Simulation summary

Crystal & Symmetry & Case & Method & Remark & Result \\
\hline
TaNb2Ga & P4/mmm, tetragonal & - & WC & - & density of states within about 0.2 eV of the Fermi level 0.534 states/eV per atom; mean Fermi velocity 3.635 10⁵ m/s \\
PtCu4 & I4/m, tetragonal & - & DFT (PBEsol) & - & density of states within about 0.2 eV of the Fermi level 0.330 states/eV per atom; shear modulus (Hill average) 55.93 GPa; Young's modulus (Hill average) 152.8 GPa; elastic constant C11 252.0 GPa; elastic constant C12 152.1 GPa; elastic constant C13 168.7 GPa \\
ZrPdNiGa & F-43m, cubic & - & DFT (PBEsol) & - & density of states within about 0.2 eV of the Fermi level 0.729 states/eV per atom; mean Fermi velocity 3.535 10⁵ m/s \\
CrAu8 & I4/mmm, tetragonal & - & PBEsol+SOC & - & density of states within about 0.2 eV of the Fermi level 0.382 states/eV per atom; largest spin moment on one atom 3.597 μB; largest orbital moment on one atom, in size 0.027 μB \\
Ta3MoO6 & R3, rhombohedral & at the lattice parameters of V3MoO6 & LDA+U & - & density of states within about 0.2 eV of the Fermi level 0.538 states/eV per atom \\
Lu2SiSe & P4/mmm, tetragonal & - & DFT (LDA) & - & density of states within about 0.2 eV of the Fermi level 0.204 states/eV per atom; mean Fermi velocity 5.952 10⁵ m/s \\
ZrMoS2Te2 & P3m1, trigonal & - & rVV10 & - & density of states within about 0.2 eV of the Fermi level 0.444 states/eV per atom \\
AgHfZn4 & P6/mmm, hexagonal & at the lattice parameters of MgHfZn4 & rMS-RPBEl & - & density of states within about 0.2 eV of the Fermi level 0.387 states/eV per atom \\
CrB-type NiB & - & uniaxial [010] strain of -1.5% & AM05 & - & density of states within about 0.2 eV of the Fermi level 0.284 states/eV per atom; mean Fermi velocity 4.527 10⁵ m/s; energy relative to the unstrained cell 2.197 meV/atom; uniaxial stress, positive in tension -6.003 GPa \\
PtAg3 & Pm-3m, cubic & uniaxial [111] strain of +1% & DFT (r2SCAN) & - & density of states within about 0.2 eV of the Fermi level 0.285 states/eV per atom; mean Fermi velocity 9.864 10⁵ m/s; energy relative to the unstrained cell 0.762 meV/atom; uniaxial stress, positive in tension 1.474 GPa \\
Y4Sc & I4/m, tetragonal & - & DFT (r2SCAN) & - & density of states within about 0.2 eV of the Fermi level 1.711 states/eV per atom; Drude plasma energy (mean over directions) 3.358 eV; Drude plasma energy (in the basal plane) 3.173 eV; Drude plasma energy (along c) 3.699 eV; resistivity times mean free path, ρλ (mean over directions) 12.75 10⁻¹⁶ Ω m²; resistivity times mean free path, ρλ (in the basal plane) 14.23 10⁻¹⁶ Ω m² \\
Heusler TiCo2Si & - & - & PBEsol+SOC & - & density of states within about 0.2 eV of the Fermi level 0.463 states/eV per atom; largest spin moment on one atom 0.977 μB; largest orbital moment on one atom, in size 0.026 μB \\
PdPtGe & F-43m & - & PBEsol+SOC & - & density of states within about 0.2 eV of the Fermi level 0.512 states/eV per atom \\
Au2CuSn & R3m & - & HSE03 & - & density of states within about 0.2 eV of the Fermi level 0.280 states/eV per atom; mean Fermi velocity 11.70 10⁵ m/s \\
ordered ScTe0.5S0.5 & R3m, rhombohedral & - & hybrid DFT (HSE06) & doubtful: the average over energy may be far from the value at the Fermi level itself, and can even change the other way & density of states within about 0.2 eV of the Fermi level 0.163 states/eV per atom \\
SrPtAs & P-6m2 & - & vdW-DF2 & - & density of states within about 0.2 eV of the Fermi level 0.592 states/eV per atom; mean Fermi velocity 4.766 10⁵ m/s; Drude plasma energy (mean over directions) 4.171 eV; Drude plasma energy (in the basal plane) 4.840 eV; Drude plasma energy (along c) 2.314 eV; resistivity times mean free path, ρλ (mean over directions) 16.44 10⁻¹⁶ Ω m² \\